{"formula": "V_O near the a-Al2O3/a-InGa3Zn2O8 interface", "case": "4.9 Å into the amorphous InGa3Zn2O8 from interface 1", "xc": "r2SCAN meta-GGA", "remark": "one site in one model; one charge is only metastable; the glass itself may hold the carrier; a lower structure may be missing; the same calculation in HSE06 missed its lab check", "+2/+1 CTL referenced to the VBM of amorphous InGa3Zn2O8 [eV]": 1.76, "+2/0 CTL referenced to the VBM of amorphous InGa3Zn2O8 [eV]": 1.79}